Calculated properties

the aqueous cleavage of the In-N bond of In(OH)2(H2O)-NH2 (a cluster model of InN) by water, 3 further explicit waters, in pure water, hydrolysis
functional: PBE0-D3(BJ)/SMD//B3LYP-D4
remark: this method missed its lab check; includes the metal's uptake of water; the metal may hold too few waters
G$_{rel}$ of the reactant complex (RC) at 25 °C, with the infinitely separated reactants set to zero: -2.1 kJ mol⁻¹
free energy change from the separate reactants to the In-N bond-breaking transition state at 25 °C: 35.4 kJ mol⁻¹
G(product complex) − G(separated reactants) at 25 °C: 8.4 kJ mol⁻¹

gaseous GaMe3(OH2), name: aquatrimethylgallium
functional: ωB97M-V without VV10//ωB97X-D3(BJ)
permanent dipole moment (PDM): 3.00 D

substrate-free Hf$_{0.5}$Zr$_{0.5}$O$_2$ film with a thickness of 3 cation layers, cut parallel to the (010) plane of the polar Pca21 crystal, polar axis c, Hf and Zr in alternate planes, bare
functional: r²SCAN+rVV10
remark: not checked against measurements; it may have no barrier to the lower form; only metastable
average bond length of 2-fold coordinated O at the surface with the lower vacuum level: 1.98 Å
mean Bader (AIM) charge per O atom bonded to 2 cations at the face whose vacuum level lies lower: -1.22 e
average bond length of 4-fold coordinated O at the surface with the lower vacuum level: 2.22 Å
mean Bader (AIM) charge per O atom bonded to 4 cations at the face whose vacuum level lies lower: -1.37 e

bare Ir(111) slab, C atom (bonded to H and 2 C, and to 2 Ir of the surface) of intact adsorbed (1,3-cyclohexadiene)(methylcyclopentadienyl)iridium, coverage 0.98 per nm²
functional: r²SCAN+rVV10
remark: partly dissociated, with a bond stretched by over 18%
length of the C–H bond: 1.18 Å
shortest C–C bond length: 1.44 Å
length of the longest carbon–carbon bond: 1.49 Å
shortest C–Ir bond length to the surface: 2.19 Å
max. C-Ir bond length (adsorbate-substrate): 2.28 Å
perpendicular height above the outermost heavy atom of the adsorbate-free substrate: 1.9 Å

W(110) (clean surface), HfI4 adsorbed on a full inhibitor layer of butanethiol (bound by BuSH → C4H9* + S* + ½ H2; 2.7 per nm²), 1.48 nm² cell
functional: optB88-vdW//r²SCAN+rVV10
remark: not checked against measurements
E$_{ads}$ of the molecule (negative = bound): -0.98 eV

CH$_2$ on 2×1-reconstructed Si$_{0.5}$Ge$_{0.5}$(100) with both atoms of each dimer capped by one H, coverage 0.82 per nm², intact
functional: r²SCAN+rVV10
remark: one random arrangement of the alloy; at best metastable, as a reacted form is lower in r2SCAN+rVV10; a bond of the surface opens
shortest C(adsorbate)-Ge(surface) bond length: 1.99 Å
shortest C(adsorbate)-Si(surface) bond length: 1.89 Å
largest change in C-H bond length on adsorption: 0.018 Å

amorphous 1:2:1 indium-gallium-zinc oxide, Zn atom (neighbours O at 1.91, 1.94, 1.97 and 1.99 Å; nearest metal Ga at 2.85 Å), defect-free, quenched sample 4
functional: DFT (r2SCAN)
remark: not checked against measurements; a learned potential made the glass
Zn 1s binding energy shift without final-state effects, relative to the Zn average in the defect-free film: -0.24 eV

half-monolayer (2×1) phase of O in triply coordinated sites on Mo(110), O atom (in C5O5W; bonded to C; O-C 1.13 Å) of reacted W(CO)6 (split into C5O5W (on Mo and O) and CO (on Mo)), coverage 0.89 per nm²
functional: r²SCAN ΔSCF on r²SCAN+rVV10 geometries
remark: its lab check passed, but had no case like this; other products may be lower
Fermi-referenced O 1s XPS binding energy calibrated to a single measured peak: 533.03 eV

transition state of the gas-phase reaction SiCl3(CH2CH2CH3) + SiH3NHSiH3 → SiCl2(N(SiH3)2)(CH2CH2CH3) + HCl, singlet path; second reactant: a molecular model of an imide bridge; surface modeled: silicon nitride
functional: ωB97X-D3(BJ)
imaginary-mode wavenumber (magnitude): 134 1/cm
Hirshfeld partial charge summed over the first reactant's atoms: -0.24 e

gas-phase reaction Ta(NtBu)I3 → Ta(NtBu)I2 + I
functional: r²SCAN-D4//PBE0-D3(BJ)
enthalpy of bond dissociation at 298 K: 331.5 kJ mol⁻¹

MoO$_2$Cl$_2$(ads) → MoO$_2$Cl(ads) + Cl(ads) on MoSi$_2$(112) (tetragonal, Si termination, O precoverage 7.3 nm⁻²), 1.24 nm² cell
functional: r²SCAN+rVV10//rev-vdW-DF2
remark: the same calculation in rev-vdW-DF2 missed its lab check on clean surfaces' barriers; the surface itself rearranges; an adsorbed state may be short-lived; it may split as it lands; the layer has a lower arrangement that the search missed; may include a further rebuilding of the surface
reaction barrier measured from the adsorbed reactant: 0.22 eV

the aqueous cleavage of the Si-Ge bond of SiH(OH)2-GeH3 (a cluster model of SiGe) by OH⁻, 3 further explicit waters, etchant at 1 mol/L, associative path
functional: ωB97M-V/SMD//B3LYP-D4
remark: this method missed its lab check
G$_{rel}$ of the reactant complex (RC) at 25 °C, with the infinitely separated reactants set to zero: -9.7 kJ mol⁻¹
free energy of the Si–O bond-forming transition state TS1 relative to the isolated reactants at 25 °C: 35.5 kJ mol⁻¹
ΔG of the first intermediate (adduct) vs. separated reactants at 25 °C: 1.9 kJ mol⁻¹
Gibbs free energy change at 25 °C from the separated reactants to the second intermediate, with the bond broken and a new group bonded to the central atom: -50.5 kJ mol⁻¹
Gibbs energy ΔG of transition state 3 (hydrogen transfer step) with respect to infinitely separated reactants at 25 °C: -23.9 kJ mol⁻¹
G(product complex) − G(separated reactants) at 25 °C: -112.8 kJ mol⁻¹

Sr+Mo co-substituted ZrO$_2$ with the tetragonal P42/nmc structure (cation-site fractions: 3.12% Sr, 3.12% Mo), stress-free, one quasi-random Zr30SrMoO64 cell
functional: DFT (LDA)
remark: not checked against measurements
pseudocubic short-axis length: 5.045 Å
intermediate pseudocubic lattice constant: 5.062 Å
longest pseudocubic lattice constant: 5.117 Å

bare a-InGaZnO$_4$, surface Zn atom (bonded to 3 O, and to O of the adsorbate; 1.8 Å below the adsorbate-free surface's top heavy atom) beside intact adsorbed dicobalt hexacarbonyl tert-butylacetylene, coverage 0.86 per nm²
functional: r²SCAN ΔSCF on r²SCAN+rVV10 geometries
remark: its lab check passed, but had no case like this; one small patch, and a learned potential made the glass
Zn 2p3/2 core-level shift with respect to the substrate line: 0.60 eV
initial-state component of the Zn 2p3/2 binding energy shift with respect to the substrate line: 0.56 eV
relaxation contribution to the Zn 2p3/2 chemical shift with respect to the substrate peak: 0.04 eV

clean (100) surface of TiC, reaction MoO2Cl2 → MoOCl2* + O*, 1.21 nm² cell
functional: optB88-vdW//r²SCAN+rVV10
remark: not checked against measurements; a structure isn't fully relaxed
ΔE, separated reactants → adsorbed products: -2.12 eV

Hf(NEtMe)4 adsorbed on hydroxylated monoclinic ZrO2(-111), with 4.5 bridging OH per nm², coverage 0.75 per nm², intact
functional: r²SCAN+rVV10
remark: not checked against measurements; at best metastable, as a reacted form is lower in r2SCAN+rVV10; a bond of the surface opens
E$_{ads}$ (negative for stable adsorption): -2.14 eV